formula; symmetry; system; theory; result
monoclinic O7V3; C2/c; -; r²SCAN; calculated minimum vertical gap between the valence and conduction bands 0.50 eV
tetragonal In2N4Zn3; I-4; -; r²SCAN; cell volume per atom 14 Å3/atom
V12Cu3Ga4AlN4; R3; -; PBEsol; net magnetization 0.0 Bohr magnetons per atom
orthorhombic IrMoOs8; Amm2; -; r²SCAN; "shear elastic modulus 256 GPa; elastic modulus 635 GPa"
BiGaO3; Pnma; (010) surface; r²SCAN; E_surf 0.7 J m⁻²
orthorhombic CoNa2O3; Cmc21; -; r2SCAN+U; "maximum local magnetic moment 2.90 Bohr magnetons; saturation magnetisation μ_0M_s 0.00 T; energy gain of the FM state over the most stable alternative spin configuration -223 meV per magnetic atom"
cubic Pb4Pd4VZr3; P-43m; (210) surface; r²SCAN; E_surf 1.4 J m⁻²
tetragonal O2SrTi; P4/nmm; -; r2SCAN+U; "mass density 4.68 g/cc; ΔE vs. competing phases 91 meV/atom; D(EF) 0.16 per eV per atom"
orthorhombic Ge3Ti; Pmma; -; r²SCAN; cell volume per atom 18 Å3/atom
Pr2B4O8ICl; P-1; (001) surface; r2SCAN+rVV10; E_surf 0.2 J m⁻²
YMn2Co; P-1; -; r²SCAN; "mass density 6.07 g/cc; ΔE vs. competing phases 44 meV/atom; E_coh 3.95 eV per atom; D(EF) 0.35 per eV per atom"
trigonal BiRh2Si3; P-3m1; -; r²SCAN; formation energy -0.4 eV per atom
monoclinic O4TiZr; C2/c; -; AFQMC on cohesion (with the RPA's size correction); "E_coh (AFQMC) 7.17 eV per atom; ratio of the correlation contribution to the total cohesive energy 37 %"
monoclinic Fe3Li2N3; Cm; -; r²SCAN; cell volume per atom 10 Å3/atom
CuBiSb2; P3; -; r2SCAN+rVV10; formation energy 0.0 eV per atom
triclinic MoO6PdRu; P-1; -; r²SCAN; formation energy -1.4 eV per atom
B5C36N5; P3m1; -; r²SCAN; bulk modulus K 143 GPa
rhombohedral Co11Ga3Ni2; R-3m; -; r²SCAN; "mass density 8.88 g/cc; ΔE vs. competing phases 61 meV/atom; E_coh 4.44 eV per atom; D(EF) 0.69 per eV per atom"
tetragonal Al5Be20Co4V; I-4; -; r²SCAN; net magnetization 0.1 Bohr magnetons per atom
hexagonal Mo3N6W; P6322; -; r²SCAN; "mass density 8.61 g/cc; E_coh 5.92 eV per atom; D(EF) 0.017 per eV per atom"
Mn5FeAl3B6; Amm2; -; r²SCAN; "mass density 5.59 g/cc; ΔE vs. competing phases -1 meV/atom; E_coh 4.97 eV per atom; D(EF) 0.30 per eV per atom"
hexagonal N2Ta; P-6m2; -; r²SCAN; net magnetization 0.0 Bohr magnetons per atom
orthorhombic GeOSn; Ama2; -; r2SCAN+rVV10; "mass density 6.10 g/cc; ΔE vs. competing phases 237 meV/atom; E_coh 4.20 eV per atom; D(EF) 0.03 per eV per atom"
cubic Co2GeZr; Fm-3m; (110) surface; r²SCAN; E_surf 2.0 J m⁻²